DFT results

an extra Fe atom in organosilicate glass (SiCOH) with CH2 as a quarter of its bridges, charge 0, mean over cells' lowest sites
functional: r2SCAN
remark: this method missed its lab check; the glass is a bond-switching model
nearest-neighbor distance of Fe: 1.62 Å